{"formula": "Ag8Cd15Al8WO32", "sg": "I-4", "xc": "DFT-HSE06", "theoretical E_gap [eV]": 0.00}
{"formula": "Cs16Ag7Nd8MgBr48", "sg": "Fm-3m", "xc": "HSEsol", "remark": "4f moments left out", "net magnetization [μB per atom]": 0.00}
{"formula": "Nb3Co", "sg": "Pm-3n", "xc": "DFT-r2SCAN", "density ρ [g/cc]": 8.60, "energy above the lowest-energy combination of other phases [meV atom⁻¹]": 58, "crystal binding energy relative to isolated atoms [eV atom⁻¹]": 6.02, "electronic DOS g(EF) [per eV per atom]": 0.64}
{"formula": "Nb2Co4P3", "sg": "P-62m", "case": "(21-31) surface", "xc": "DFT-r2SCAN", "H adsorption energy (r2SCAN) [eV]": -0.90, "ΔE_CH3* (r2SCAN) [eV]": -0.36, "ΔE(H*) − ΔE(CH3*) computed with r2SCAN [eV]": -0.54}